DFT results

## 3R-MoSeS (R3m), Cr on Mo's site, in the growth that favours it most
r2SCAN+rVV10 with HSE06 band edges results
energy of formation for net charge 0 with the electron chemical potential at the VBM: 0.93 eV
energy of formation for net charge -1 with the electron chemical potential at the VBM: 1.72 eV
energy of formation for net charge -2 with the electron chemical potential at the VBM: 3.01 eV